{"compound": "RbCuBr6", "space_group": "P-1", "method": "r²SCAN+rVV10", "hole mass (at 11° from [1−1−1]) [m_e]": 0.58, "hole mass (at 16° from [11−1]) [m_e]": 2.6, "hole mass (at 20° from [111]) [m_e]": 18}
{"compound": "CsRbSb2Se4", "space_group": "C2", "method": "r²SCAN+rVV10", "hole mass (at 19° from c) [m_e]": 2.0, "hole mass (along b) [m_e]": 4.0, "hole mass (at 19° from the normal to the bc plane) [m_e]": 6.2}
{"compound": "B4TeO8", "space_group": "C2/c", "method": "DFT (r2SCAN)", "hole mass (at 7° from the normal to the ab plane) [m_e]": 1.1, "hole mass (along b) [m_e]": 5.9, "hole mass (at 7° from a) [m_e]": 7.9}
{"compound": "FrLiMnS2", "space_group": "I-4m2", "method": "r²SCAN+rVV10", "hole mass (in the ab plane) [m_e]": 1.5, "hole mass (along c) [m_e]": 1.4}
{"compound": "Ba2GeO4", "space_group": "Pna21", "method": "DFT (r2SCAN)", "hole mass (along b) [m_e]": 12, "hole mass (along a) [m_e]": 13, "hole mass (along c) [m_e]": 24}
{"compound": "NaAgNpCl6", "space_group": "P-31c", "method": "r²SCAN+rVV10", "hole mass (in the ab plane) [m_e]": 6.5, "hole mass (along c) [m_e]": 5.4}
{"compound": "Ba2YMn2F11", "space_group": "P32", "method": "r²SCAN+U", "hole mass (along c) [m_e]": 30}
{"compound": "Cs2PbNb6Cl18", "space_group": "R-3", "method": "r²SCAN+rVV10", "hole mass (in the ab plane) [m_e]": 14, "hole mass (along c) [m_e]": 5.1}
{"compound": "C15H13Br2ClN2O3", "space_group": "P-1", "method": "r²SCAN+rVV10", "hole mass (at 20° from the normal to the ac plane) [m_e]": 2.3, "hole mass (at 10° from a) [m_e]": 5.4, "hole mass (at 6° from the normal to the ab plane) [m_e]": 33}
{"compound": "Rb2CuNiO4", "space_group": "Fdd2", "method": "r²SCAN+U", "hole mass (along a) [m_e]": 1.6, "hole mass (along b) [m_e]": 4.8}
{"compound": "LiPbI3", "space_group": "P21/m", "method": "r²SCAN+rVV10", "hole mass (along b) [m_e]": 1.1, "hole mass (along [10−1]) [m_e]": 1.5, "hole mass (at 21° from [101]) [m_e]": 1.7}
{"compound": "CsTl(HF2)2", "space_group": "I422", "method": "DFT (r2SCAN)", "hole mass (in the ab plane) [m_e]": 2.0, "hole mass (along c) [m_e]": 0.89}
{"compound": "C11H18Cl2N4OPdS", "space_group": "P-1", "method": "r²SCAN+rVV10", "hole mass (at 3° from b) [m_e]": 29}
{"compound": "BaNi2In8O15", "space_group": "Cmc21", "method": "r²SCAN+U", "hole mass (along b) [m_e]": 15, "hole mass (along c) [m_e]": 17, "hole mass (along a) [m_e]": 18}
{"compound": "Ba3Pr2UAs6", "space_group": "C2/m", "method": "r²SCAN+rVV10", "hole mass (at 8° from the normal to the bc plane) [m_e]": 0.89, "hole mass (at 8° from c) [m_e]": 1.1, "hole mass (along b) [m_e]": 1.4}
{"compound": "Na3Sr3Sb2As", "space_group": "P-62m", "method": "r²SCAN+rVV10", "hole mass (in the ab plane) [m_e]": 1.7, "hole mass (along c) [m_e]": 0.15}